Simulation summary

## Bi2ZnFeTe5 (P-1)
r2SCAN+rVV10 results
volume: 33 Å3/atom

## hexagonal Fe2ThGeC (P63/mmc)
PBEsol+DMFT at 600 K with a fixed double counting, paramagnetic results
paramagnetic DMFT band gap: 0.0 eV
DMFT quasiparticle mass enhancement m*/mb: 1.70
DMFT electronic specific heat coefficient per formula unit: 18.2 mJ/(mol K²)
largest instantaneous local magnetic moment along one axis from DMFT: 1.96 μB
largest dynamically screened local magnetic moment along a single axis in the paramagnetic phase (DMFT): 0.70 μB

## monoclinic MoInO6 (C2/m)
r2SCAN+rVV10 results
ΔHf: -1.6 eV per atom

## (0001)-oriented L1₁-ordered CuPt surface
DFT-r2SCAN results
E_surf: 1.7 J/m^2

## monoclinic TiCuSe2 (Cm)
DFT-r2SCAN results
volume: 19 Å3/atom

## monoclinic Ga2PdO3 (P21/m)
DFT-r2SCAN results
volume: 11 Å3/atom

## (100)-oriented orthorhombic IrTh3H4O4 surface (Amm2)
r2SCAN+rVV10 results
workfunction: 4.1 eV

## orthorhombic AlMn2NiLi2O8 (P212121)
r2SCAN+U results
mass density: 4.25 g/cc
energy above the convex hull of competing phases: 9 meV atom⁻¹